{"formula": "H4CoO2BrCl", "sg": "Cm, no. 8", "case": "(010)-layered antiferromagnetic order", "xc": "HSE06", "magnetic moment per atom [μB/atom]": 0.00}
{"formula": "Pt2SSe3", "case": "nanosheet, under an in-plane biaxial strain of +1%", "xc": "LDA", "remark": "doubtful", "electron affinity χ [eV]": 4.27}